First-principles data

the gas-phase ion-pair formation e⁻ + SiH2(OEt) → SiH2⁻ + OEt⁺ (rearranged) + e⁻ / r²SCAN-D4//ωB97X-D3(BJ) (remark: not checked against measurements) / thermochemical threshold energy at 0 K: 8.88 eV
the gas-phase dissociative ionization e⁻ + NiCl2(PH3) → NiCl(PH3) + Cl⁺ + 2 e⁻ / ωB97M-V//ωB97X-D3(BJ) (remark: not checked against measurements; the double hybrid and the other functionals disagree) / thermochemical threshold energy at 0 K: 15.83 eV
THF-loss channel leading to GaBr3⁻ in gas-phase DEA to GaBr3·THF, thf: tetrahydrofuran / ωB97M-V//ωB97X-D3(BJ) (remark: not checked against measurements) / thermochemical threshold energy at 0 K: -0.87 eV
the gas-phase dissociative electron attachment e⁻ + Ru(allyl)(CO) → Ru(CO) + allyl⁻ / PBE0-D3(BJ)//ωB97X-D3(BJ) (remark: not checked against measurements) / thermochemical threshold energy at 0 K: 2.41 eV
process WO2Cl(g) + e⁻ → WOCl(g) + O⁺(g) + 2e⁻ / B2GP-PLYP-D3(BJ)//ωB97X-D3(BJ) (remark: not checked against measurements) / thermochemical threshold energy at 0 K: 20.96 eV
the gas-phase ion-pair formation e⁻ + AsCl2Br → AsCl2⁺ + Br⁻ + e⁻ / r²SCAN-D4//ωB97X-D3(BJ) (remark: not checked against measurements) / thermochemical threshold energy at 0 K: 7.97 eV
gas-phase dissociative ionization e⁻ + GeMe2(SiH3) → GeMe(SiH3) + CH3⁺ + 2 e⁻ / B2GP-PLYP-D3(BJ)//ωB97X-D3(BJ) (remark: not checked against measurements) / thermochemical threshold energy at 0 K: 12.02 eV
gas-phase dissociative electron attachment e⁻ + 1-C6H12 → nPr⁻ + allyl, parent molecule: 1-hexene, allyl: allyl radical / r²SCAN-D4//ωB97X-D3(BJ) (remark: not checked against measurements) / thermochemical threshold energy at 0 K: 2.87 eV